Calculated properties

HgF2 in Pnma, +1% uniaxial strain along [100]; DFT-HSE06; lowest Γ-point phonon frequency excluding acoustic modes (imaginary reported as negative) 32.94 1/cm